1. bare Pt(111), C atom (in C11H10Co2O5; bonded to O and Co; C-O 1.14 Å, C-Co 1.72 Å) of the adsorbed product of the step CCTBA → CO* + C11H10Co2O5* (CCTBA dissociates at its Co-C bond), coverage 0.94 per nm²: PBEsol ΔSCF on r2SCAN+rVV10 geometries (remark: not checked against measurements; the program warned about the relaxation's electronic state; the product may have lower forms) core-level C 1s binding-energy shift (relative to C bonded to O and Co in gaseous CCTBA, a mean over 6 such atoms, after adding the adsorbate-free surface's work function) -1.23 eV
2. single W adatom at a type-A step edge (square microfacet) of Re(0001): transition-state theory on r2SCAN+rVV10 (remark: this method missed its lab check on barriers; the prefactor is assumed, and may be tenfold off) rate per path of descending the step by exchange (25 °C) 4.2 s⁻¹, rate per path of descending the step by exchange (100 °C) 980 s⁻¹, rate per path of descending the step by exchange (250 °C) 490000 s⁻¹, rate per path of descending the step by exchange (400 °C) 1.5e+07 s⁻¹
3. short-circuited Mo(110)/Pca2_1-Hf0.5Zr0.5O2(001)/Mo(110) heterostructure, 8 cation planes thick, ordered alloy, bcc Mo strained to fit the film, single domain, polarization counted from cubic fluorite, with In in place of all the outermost cations and 1/2 O removed for each outermost cation at its top interface, polarized toward the top interface: LDA on r2SCAN+rVV10 geometries (remark: not checked against measurements; an interface reacted) shift of the top interface's electron barrier from the stoichiometric interface's 0.76 eV
4. two-atom system of uncharged Os and Tl in free space, lowest-energy spin-unrestricted solution found: scalar-relativistic Hartree-Fock (remark: unlike r2SCAN's) net number of unpaired spins (1.6 Å apart) 3, net number of unpaired spins (1.8 Å apart) 3
5. α-cristobalite SiO2(101) with 4.9 single silanols per nm², surface O atom (bonded to Si, and to Zr of the adsorbate; 0.4 Å below the adsorbate-free surface's top heavy atom) beside the adsorbed product of the step O-Zr(NMe2)3* + O3 → O-Zr(NMe2)2(NMeCH2-OOOH)* (earlier: Zr(NMe2)4 binds at O-H and loses NMe2 as HNMe2), coverage 0.61 per nm²: HSE06 ΔSCF on r2SCAN+rVV10 geometries (remark: its lab check passed, but had no case like this; the product may have lower forms) core-level O 1s binding energy (from the vacuum level of the adsorbate-free surface, calibrated to one measured line) 536.34 eV, core-level O 1s binding-energy shift (relative to the substrate's own line) -1.61 eV
6. Ru(0001), with a quarter layer of O in hcp hollows (2×2), band of the Ru-C stretch of CH bonded to two C and Ru (mixed with the skeletal bend at CH bonded to two C and Ru; one mode per cell) at the reacting site after the step RuCp2 → Ru(C5H5)* + C5H5*, 1.0 nm² cell: r2SCAN+rVV10 (remark: such values missed their lab check in r2SCAN+rVV10; the product may have lower forms) harmonic wavenumber 376 cm-1, harmonic wavenumber with D in place of H 365 cm-1
7. amorphous In-Zn-O with In:Zn = 1:2, Zn atom (neighbours O at 1.93, 1.94 and 1.95 Å; H at 1.65 Å; nearest metal In at 2.91 Å; 1.65 Å from the defect) at an O vacancy holding two H (charge +2; as one H on metal and a hydroxyl; the missing O was bonded to 2 In and 1 Zn; nearest metals Zn at 1.9 Å, In at 2.0 Å, In at 2.0 Å, In at 3.2 Å and Zn at 3.9 Å): LAK ΔSCF on r2SCAN geometries (remark: not checked against measurements; a learned potential made the glass; without the cell's charged background, about 0.2 eV higher per unit of positive charge) core-level Zn 2p binding-energy shift (relative to its element's mean in the defect-free film) 0.32 eV
8. aqueous reaction in which Cl2 oxidizes the germanium cluster model GeH(GeH3)2-H at its Ge–H bond, etchant conc. 1 M, single-step oxidation, 3 added explicit H₂O: ωB97M-V/C-PCM//B3LYP-D4 (remark: this method missed its lab check) Gibbs energy of the product complex relative to the separated reactants (25 °C) -262.1 kJ/mol
9. m-HfO2, Sn at the Hf position neighboring F at the O position, charge 0, spin 1/2, on the O site with 3 Hf at a mean 2.08 Å, about C1 symmetry, nucleus: O with 2 Hf at 2.01 to 2.10 Å and 1 Sn at 2.05 Å, 2.05 Å from the atom with the most spin: HSE06 (remark: this charge is never the stable one) net p spin on the atom (in its PAW sphere) 0.056 electrons
10. the gas-phase ligand exchange ScH2Br + BH3 → ScH3 + BH2Br: collision-limit rate theory on r2SCAN-D4//ωB97X-D3(BJ) (remark: not checked against measurements; no saddle was found, and the real rate may be far lower; the pair may be trapped as a complex) log10 of an upper bound on the rate constant in cm³ molecule⁻¹ s⁻¹ (100 °C, high-pressure limit) -29.7, log10 of an upper bound on the rate constant in cm³ molecule⁻¹ s⁻¹ (200 °C, high-pressure limit) -25.4, log10 of an upper bound on the rate constant in cm³ molecule⁻¹ s⁻¹ (300 °C, high-pressure limit) -22.6, log10 of an upper bound on the rate constant in cm³ molecule⁻¹ s⁻¹ (400 °C, high-pressure limit) -20.6
11. A-type La2O3, vacant O site neighboring Al at the La position, charge -1, at a 4-fold site of O, C1 but nearly Cs symmetry, local vibrational mode: the highest of 2: HSE06 at r2SCAN's lattice (remark: its lab check passed, but had no case like this) harmonic wavenumber 582 cm-1
12. diamond cubic Si (Fd-3m), Ge on Si's site next to Te on Si's site, net spin 1 μB at charge +1 and 0 μB at charge 0: HISS (remark: depends on the cell's size; such values missed their lab check) relaxation energy (charge +1, from the geometry of charge 0) 0.01 eV, Huang Rhys factor (charge +1, from the geometry of charge 0) 0.50, effective phonon energy (charge +1, along the +1/0 configuration coordinate) 29 meV, relaxation energy (charge 0, from the geometry of charge +1) 0.01 eV, Huang Rhys factor (charge 0, from the geometry of charge +1) 0.48, effective phonon energy (charge 0, along the +1/0 configuration coordinate) 28 meV
13. Pd at the Σ5 (001) twist grain boundary in fcc Cu, solute on the Cu site 1.1 Å away from the interface plane, boundary area of 0.64 nm² per solute atom: r²SCAN (remark: this method missed its lab check) segregation energy from a substitutional site in bulk Cu (negative if bound) -0.09 eV
14. single Cl-for-O substitution in a low-density model of amorphous InGaZnO4 at 5.53 g/cm³, mean of the values at the individual sites: DD-PBE0 (remark: a learned potential made the glass; not checked against measurements; some of its traps are shallow in r2SCAN, and may ionise in a larger cell) transition level below conduction band (+1/-1) 0.05 eV
15. the reaction Ru(tmm)(CO)3* → Ru(CH2C(CH)CH2)(CO)3* + H* on Al-terminated RuAl(100) precovered with 5.0 C2H5 per nm², 1.61 nm² cell, tmm: trimethylenemethane: rev-vdW-DF2 (remark: this method missed its lab check on clean surfaces' barriers; it binds differently on the clean surface) energy of the transition state less that on the clean surface, both relative to the gas 2.38 eV
16. Hf-doped 2H-MoS2 (P63/mmc) with 4.17% of Mo sites substituted (7.7×10²⁰ cm⁻³), non-SOC calculation, bulk layered phase, ordered array of charge-neutral dopants, undoped lattice constants from r2SCAN+rVV10: HSE06 on r2SCAN+rVV10 geometries (remark: not checked against measurements; one dopant per cell can't show mixed charge states) number of free carriers per dopant in the host's bands 0.00
17. a single Sb adatom on bare β-Mo2N(001): RPBE (remark: the same calculation in r2SCAN+rVV10 missed its lab check on barriers) hopping diffusion barrier in the easiest direction 1.643 eV
18. single Mn adatom at a type-A step edge (square microfacet) of Ag(111): transition-state theory on RPBE with r2SCAN+rVV10's prefactor (remark: the same calculation in r2SCAN+rVV10 missed its lab check on barriers; the adatom is metastable, as it's lower once it enters or rearranges the surface) rate per path of descending the step by a hop (25 °C) 4.4e+06 s⁻¹, rate per path of descending the step by a hop (100 °C) 6e+07 s⁻¹, rate per path of descending the step by a hop (250 °C) 1.2e+09 s⁻¹, rate per path of descending the step by a hop (400 °C) 6.1e+09 s⁻¹
19. alpha-Al2O3 (R-3c), La on Al's site next to interstitial Cu, charge +3, spin 1, about C1 symmetry, nucleus: O with 1 Cu at 1.87 Å, 3 Al at 1.89 to 2.11 Å and 1 La at 2.53 Å, 1.87 Å from the atom with the most spin: HSE06 isotropic ¹⁷O hyperfine coupling a -18.7 MHz, axial ¹⁷O hyperfine coupling b (A∥ = a + 2b) -17.5 MHz, quadrupole coupling eQVzz/h of ¹⁷O -3.92 MHz, field-gradient asymmetry η 0.63, net spin on the atom (in its Voronoi cell) 0.190 electrons, net s spin on the atom (in its PAW sphere) 0.006 electrons
20. parallel bilayer of WSi2N4 in AbBcBbA AbBcBbA stacking, +4% in-plane biaxial strain, sites labeled bottom to top, uppercase for anions and lowercase for cations: rev-vdW-DF2 (remark: not checked against measurements) energy relative to AbBcBbA BcCaCcB stacking 73.84 meV per unit cell, interlayer spacing between the facing atomic planes 3.565 Å
21. aqueous half-reaction [Cu(C6H6NO6)(H2O)2]⁻ + e⁻ ⇌ [Cu(C6H6NO6)(H2O)]²⁻ + H2O, ligand, in any protonation state: nitrilotriacetate: PBE0-D3(BJ)/SMD//B3LYP-D4 with 12 explicit outer waters (remark: the method's mean absolute error on like measurements is 0.19 V) standard reduction potential vs SHE -0.33 V
22. amorphous Ga-Zn-O with Ga:Zn = 1:5, O atom (bonded to 4 Zn; 3.32 Å from the defect) at interstitial H (charge -1; as a hydroxyl; nearest metals Zn at 2.3 Å, Zn at 2.3 Å, Zn at 2.4 Å, Zn at 2.6 Å and Zn at 2.9 Å): r²SCAN (remark: not checked against measurements; a learned potential made the glass; it may ionize in a larger cell; metals trap two of the electrons, and in HSE06 such forms are almost never as stable as charge +1; includes a lasting rearrangement of the glass; without the cell's charged background, about 0.2 eV higher per unit of positive charge; with the core hole its sign may differ) initial-state O 1s binding-energy shift (relative to its element's mean in the defect-free film) -0.26 eV, initial-state O 1s binding-energy shift (relative to the same atom without the defect) 0.05 eV
23. the reactant complex of the gas-phase protolysis IrCl(CO)3 + HN(CH3)2 → Ir(N(CH3)2)(CO)3 + HCl, singlet: ωB97X-D3(BJ) H-Cl distance (bond that the reaction forms) 2.59 Å, H-Cl Mayer bond order (bond that the reaction forms) 0.04
24. rutile GeO2 (P42/mnm), Ni at the Ge position, charge -1, spin 1/2, about D2h symmetry, nucleus: O with 2 Ge at 1.81 Å and 1 Ni at 2.00 Å, 2.0 Å from the atom with the most spin, mean of 2 alike: HSE06 isotropic ¹⁷O hyperfine coupling a -88.0 MHz, axial ¹⁷O hyperfine coupling b (A∥ = a + 2b) -11.3 MHz, quadrupole coupling eQVzz/h of ¹⁷O 7.65 MHz, field-gradient asymmetry η 0.45, net spin on the atom (in its Voronoi cell) 0.065 electrons, net s spin on the atom (in its PAW sphere) 0.010 electrons